With HSE, we obtain for Cd3Zn5S6Te2 (P3m1) a volume of 24.2 Å³ per atom.